Formula, Symmetry, Theory, Conduction-band density-of-states effective mass [m_0], 300 K effective density of conduction-band states NC [cm^-3], Energy separation between the two lowest conduction bands [eV], Effective mass of a hole (m*h) [m_0], Density-of-states mass md* for holes [m_0], Nv at room temperature [cm^-3]
Ra3CaSn2O6, P-3m1, DFT-r2SCAN, 1.1, 2.9e+19, 2.01, 0.97, 1.1, 2.8e+19
tetragonal Cu2ZnZrS4, "I-42m, #121", DFT-r2SCAN, 2.0, 7.1e+19, 0.21, 2.9, 7.8, 5.4e+20